bare Ta(110) slab, C atom (in C2H5Ga; bonded to 2 H, C and Ga) of reacted GaEt3 (split into C2H5Ga (on Ta), C2H5 (on Ta), C2H4 (on Ta) and H (on Ta)), surface concentration Γ = 0.81 nm⁻² by PBEsol ΔSCF on r2SCAN+rVV10 geometries (remark: not checked against measurements; other products may be lower; a charge-transfer final state, so the main line may lie higher) -> core-level C 1s binding-energy shift (relative to C bonded to 2 H, C and Ga in gaseous GaEt3, after adding the adsorbate-free surface's work function) -0.75 eV
(0001) face of beta-Si₃N₄ bearing 6.0 NH₂ and 6.0 NH species per square nanometre, C atom (in a molecule with no bond to the surface; bonded to 2 H and 2 C) of intact adsorbed EtCOOH, surface concentration Γ = 0.67 nm⁻² by HSE06 ΔSCF on r2SCAN+rVV10 geometries (remark: not checked against measurements) -> core-level C 1s binding-energy shift (relative to C bonded to 2 H and 2 C in gaseous EtCOOH) -1.85 eV
bare zinc-blende ZnS(110), C atom (bonded to H and 2 C; one of 3 alike) of intact adsorbed pyridine, coverage 0.82 per nm² by PBEsol ΔSCF on r2SCAN+rVV10 geometries (remark: not checked against measurements; less sure, as electrons probably drifted into a level that the hole pulls down) -> core-level C 1s binding-energy shift (relative to C bonded to H and 2 C in gaseous pyridine, a mean over 3 such atoms) -0.08 eV
hydroxylated monoclinic ZrO2(001), with 7.5 bridging OH per nm², C atom (in C9H17N2Zr; bonded to 3 H and N; C-N 1.47 Å; one of 2 alike) of the adsorbed product of the step O-H* + ZrCp(NMe2)3 → O-Zr(C5H5)(NMe2)2* + HNMe2, coverage 0.93 per nm² by PBEsol ΔSCF on r2SCAN+rVV10 geometries (remark: not checked against measurements; the product may have lower forms) -> core-level C 1s binding-energy shift (relative to C bonded to 3 H and N in gaseous ZrCp(NMe2)3) -0.46 eV
a-HfO₂ (6.7 OH/nm²), C atom (in C9H17N2Zr; bonded to 3 H and N; C-N 1.46 Å; one of 3 alike) of the adsorbed product of the step O-H* + ZrCp(NMe2)3 → O-Zr(C5H5)(NMe2)2* + HNMe2, surface concentration Γ = 0.84 nm⁻² by HSE06 ΔSCF on r2SCAN+rVV10 geometries (remark: not checked against measurements; one small patch, and a learned potential made the glass; the product may have lower forms) -> core-level C 1s binding-energy shift (relative to C bonded to 3 H and N in gaseous ZrCp(NMe2)3) -1.10 eV
α-cristobalite SiO₂(101) with OSiMe3 and OH coverages of 2.4 and 2.4 nm⁻², C atom (in a molecule with no bond to the surface; bonded to 3 H and C; one of 2 alike) of intact adsorbed iPrOH, surface concentration Γ = 0.61 nm⁻² by r2SCAN ΔSCF on r2SCAN+rVV10 geometries (remark: not checked against measurements; one of several forms of this termination) -> core-level C 1s binding-energy shift (relative to C bonded to 3 H and C in gaseous iPrOH, a mean over 2 such atoms) -0.95 eV, initial-state part of the C 1s shift (relative to C bonded to 3 H and C in gaseous iPrOH, a mean over 2 such atoms) 0.00 eV, final-state (screening) part of the C 1s shift (relative to C bonded to 3 H and C in gaseous iPrOH, a mean over 2 such atoms) -0.95 eV
Ru(0001)-p(2×2)-O (θ = 1/4, hcp sites), C atom (in C6H18N3Ti; bonded to 3 H and N; one of 6 alike) of the adsorbed product of the step Ti(NMe2)4 → Ti(NMe2)3* + NMe2*, surface concentration Γ = 0.99 nm⁻² by r2SCAN ΔSCF on r2SCAN+rVV10 geometries (remark: not checked against measurements; the product may have lower forms; the hole is probably overscreened in this small cell; a charge-transfer final state, so the main line may lie higher) -> core-level C 1s binding-energy shift (relative to C bonded to 3 H and N in gaseous Ti(NMe2)4, a mean over 8 such atoms, after adding the adsorbate-free surface's work function) 0.40 eV, final-state (screening) part of the C 1s shift (relative to C bonded to 3 H and N in gaseous Ti(NMe2)4, a mean over 8 such atoms, after adding the adsorbate-free surface's work function) -1.25 eV
α-Al₂O₃ (0001) (hydroxylated, bridging OH: 15.3 nm⁻²), C atom (bonded to 3 H and C; one of 4 alike) of intact adsorbed Ti(OEt)4, surface concentration Γ = 0.73 nm⁻² by HSE06 ΔSCF on r2SCAN+rVV10 geometries (remark: not checked against measurements) -> core-level C 1s binding-energy shift (relative to C bonded to 3 H and C in gaseous Ti(OEt)4) -0.78 eV
ZnO(10-10) (wurtzite), hydroxylated, with 3.0 terminal OH/nm², 3.0 bridging OH/nm² and 3.0 H₂O/nm², C atom (in C2H5S; bonded to 3 H and C) of reacted EtSH (split into C2H5S (on Zn) and H2O (with OH from the slab, with no bond to the surface)), surface concentration Γ = 0.75 nm⁻² by PBEsol ΔSCF on r2SCAN+rVV10 geometries (remark: not checked against measurements; other products may be lower) -> core-level C 1s binding-energy shift (relative to C bonded to 3 H and C in gaseous EtSH) -1.72 eV
gaseous 2-butyne, C atom (bonded to 3 H and C; one of 2 alike), molecule in isolation by all-electron r2SCAN ΔSCF on r2SCAN+rVV10 geometries -> core-level C 1s binding-energy shift (relative to C bonded to 4 H in gaseous CH4) 0.58 eV
Cl-terminated Si₀.₅Ge₀.₅(100)-(2×1) (one Cl per dimer atom), C atom (in C2H5; bonded to 2 H and C, and to Si of the surface) of reacted AlEt3 (split into C4H10AlCl (with Cl from the slab, with no bond to the surface) and C2H5 (on Si)), surface concentration Γ = 0.82 nm⁻² by r2SCAN ΔSCF on r2SCAN+rVV10 geometries (remark: not checked against measurements; one random arrangement of the alloy; other products may be lower) -> core-level C 1s binding-energy shift (relative to C bonded to 2 H, C and Al in gaseous AlEt3) -0.07 eV, initial-state part of the C 1s shift (relative to C bonded to 2 H, C and Al in gaseous AlEt3) 1.83 eV, final-state (screening) part of the C 1s shift (relative to C bonded to 2 H, C and Al in gaseous AlEt3) -1.90 eV
bare bixbyite Y2O3(111), C atom (in C3H9Si; bonded to 3 H and Si; one of 2 alike) of reacted SiMe3Cl (split into C3H9Si (on O and Y) and Cl (on Y)), coverage 0.52 per nm² by PBEsol ΔSCF on r2SCAN+rVV10 geometries (remark: not checked against measurements; other products may be lower) -> core-level C 1s binding-energy shift (relative to C bonded to 3 H and Si in gaseous SiMe3Cl) -1.26 eV
bare Mo(110), C atom (in C4H11NSi; bonded to 2 H, N and C) of reacted SiH3(NEt2) (split into C4H11NSi (on Mo) and 2 × H (on Mo)), coverage 0.89 per nm² by RPBE ΔSCF on r2SCAN+rVV10 geometries (remark: not checked against measurements; other products may be lower) -> core-level C 1s binding-energy shift (relative to C bonded to 2 H, N and C in gaseous SiH3(NEt2), after adding the adsorbate-free surface's work function) -1.04 eV
SiO₂ on 4H-SiC(0001) and (000-1) (model 3), C atom (bonded to 3 Si at 1.87 to 2.00 Å and 1 P at 1.90 Å; bonded to the added P; 1.3 Å into the 4H-SiC from the interface at the Si face (0001) of 4H-SiC) at a Si dangling bond (backed by three C) with P in place of the Si (charge 0; 0.5 Å into the 4H-SiC from the interface at the Si face (0001) of 4H-SiC) in a stack by HSE06 ΔSCF (remark: atoms' shifts narrowly missed their lab check; one small model of the interface) -> core-level C 1s binding-energy shift (relative to the same atom without the defect) 0.33 eV
bare GaN (10-10) substrate, C atom (bonded to 3 H and Al; one of 2 alike) of intact adsorbed AlMe2Cl, surface concentration Γ = 1.01 nm⁻² by HSE06 ΔSCF on r2SCAN+rVV10 geometries (remark: not checked against measurements; at best metastable, as a reacted form is lower) -> core-level C 1s binding-energy shift (relative to C bonded to 3 H and Al in gaseous AlMe2Cl) -2.10 eV
bare Cu(111), C atom (in CH3; bonded to 3 H, and to Cu of the surface) of the adsorbed product of the step AlMe* → Al* + Me* (earlier: AlMe3 monomer dissociates at its bond to Me, then the fragment gives Me to the face), coverage 1.14 per nm² by RPBE ΔSCF on r2SCAN+rVV10 geometries (remark: not checked against measurements; the product may have lower forms) -> core-level C 1s binding-energy shift (relative to C bonded to 3 H and Al in gaseous AlMe3, after adding the adsorbate-free surface's work function) -2.16 eV
4H-SiC (P63mc), Ga on Si's site next to a vacancy of C, 4H polytype, charge +1, on the C site with 4 Si at 1.89 Å and the Si site with 4 C at 1.89 to 1.90 Å, atom: C with 3 Si at 1.85 to 1.88 Å and 1 Ga at 1.97 Å, 2.0 Å from the defect by PBEsol ΔSCF on r2SCAN geometries (remark: such values missed their lab check) -> core-level C 1s binding-energy shift (relative to the same site in the perfect crystal) 0.02 eV, core-level C 1s binding-energy shift (relative to the mean over C's sites in the perfect crystal) 0.05 eV
amorphous InGaZnO4 with 6.9 OH per nm², C atom (in C2H7GaNO; bonded to 3 H and N; one of 2 alike) of the adsorbed product of the step O-Ga(NMe2)2* + H2O → O-Ga(NMe2)(OH)* + HNMe2 (earlier: Ga(NMe2)3 monomer binds at O-H and loses NMe2 as HNMe2), coverage 0.86 per nm² by PBEsol ΔSCF on r2SCAN+rVV10 geometries (remark: not checked against measurements; one small patch, and a learned potential made the glass; the surface is metastable, as it has a lower form; the product may have lower forms) -> core-level C 1s binding-energy shift (relative to C bonded to 3 H and N in gaseous Ga(NMe2)3) -0.22 eV
bare W(110), C atom (bonded to N and 2 C, and to W of the surface; C-N 1.41 Å, C-C 1.42 to 1.45 Å, C-surface W 2.20 Å) of intact adsorbed benzotriazole, coverage 0.88 per nm² by PBEsol ΔSCF on r2SCAN+rVV10 geometries (remark: not checked against measurements) -> core-level C 1s binding-energy shift (relative to C bonded to N and 2 C in gaseous benzotriazole, 1.38, 1.40 and 1.41 Å from its heavy neighbours, after adding the adsorbate-free surface's work function) -0.80 eV
a-Ta₂O₅ (4.7 OH/nm²), C atom (in C8H19N2Ta; bonded to 2 H, N and C; C-N 1.47 Å, C-C 1.52 Å) of the adsorbed product of the step O-H* + O-Ta(NtBu)(NEt2)2* → (O)2Ta(NtBu)(NEt2)* + HNEt2 (earlier: Ta(NtBu)(NEt2)3 binds at O-H and loses NEt2 as HNEt2), surface concentration Γ = 0.79 nm⁻² by r2SCAN ΔSCF on r2SCAN+rVV10 geometries (remark: not checked against measurements; one small patch, and a learned potential made the glass; the surface is metastable, as it has a lower form; the product may have lower forms) -> core-level C 1s binding-energy shift (relative to C bonded to 2 H, N and C in gaseous Ta(NtBu)(NEt2)3, a mean over 6 such atoms) -0.78 eV, initial-state part of the C 1s shift (relative to C bonded to 2 H, N and C in gaseous Ta(NtBu)(NEt2)3, a mean over 6 such atoms) 0.33 eV, final-state (screening) part of the C 1s shift (relative to C bonded to 2 H, N and C in gaseous Ta(NtBu)(NEt2)3, a mean over 6 such atoms) -1.11 eV
bare Co(0001), C atom (bonded to 2 H, C and Al; C-C 1.53 Å, C-Al 1.98 Å) of intact adsorbed AlEt3, coverage 1.19 per nm² by r2SCAN ΔSCF on r2SCAN+rVV10 geometries (remark: not checked against measurements; partly dissociated, with a bond stretched by over 18%; at best metastable, as a reacted form is lower) -> core-level C 1s binding-energy shift (relative to C bonded to 2 H, C and Al in gaseous AlEt3, after adding the adsorbate-free surface's work function) -0.99 eV, initial-state part of the C 1s shift (relative to C bonded to 2 H, C and Al in gaseous AlEt3, after adding the adsorbate-free surface's work function) 0.94 eV, final-state (screening) part of the C 1s shift (relative to C bonded to 2 H, C and Al in gaseous AlEt3, after adding the adsorbate-free surface's work function) -1.93 eV
ordered Hf₀.₅Zr₀.₅O₂ (Pc), La_Hf–C_O, polar orthorhombic phase, Hf and Zr in alternate (001) planes, charge +1, on the O site with 2 Hf at 2.12 to 2.24 Å and 2 Zr at 2.15 to 2.26 Å, atom: C with 2 O at 1.49 to 1.50 Å, 2 Zr at 2.16 to 2.36 Å, 1 Hf at 2.48 Å and 1 La at 2.77 Å, part of the defect by r2SCAN ΔSCF (remark: such values missed their lab check) -> core-level C 1s binding-energy shift (relative to C on O's site at charge -2) 5.68 eV, initial-state part of the C 1s shift (relative to C on O's site at charge -2) 5.11 eV, final-state (screening) part of the C 1s shift (relative to C on O's site at charge -2) 0.57 eV
bare cubic TaN(100), distorted, C atom (bonded to 2 H, C and Zn, and to Ta of the surface; one of 2 alike) of intact adsorbed ZnEt2, coverage 0.65 per nm² by PBEsol ΔSCF on r2SCAN+rVV10 geometries (remark: not checked against measurements; the thin slab distorts; the surface is metastable, as it has a lower form; the slab is probably too thin, so it may be 0.4 eV off) -> core-level C 1s binding-energy shift (relative to C bonded to 2 H, C and Zn in gaseous ZnEt2, after adding the adsorbate-free surface's work function) -1.38 eV
bare Pt(111) slab, C atom (in C2H6Si; bonded to 3 H and Si; one of 2 alike) of the adsorbed product of the step SiMe3* → SiMe2* + Me* (earlier: SiMe3(NMe2) dissociates at its bond to NMe2), surface concentration Γ = 0.94 nm⁻² by RPBE ΔSCF on r2SCAN+rVV10 geometries (remark: not checked against measurements; the program warned about the relaxation's electronic state; the product may have lower forms) -> core-level C 1s binding-energy shift (relative to C bonded to 3 H and Si in gaseous SiMe3(NMe2), after adding the adsorbate-free surface's work function) -0.59 eV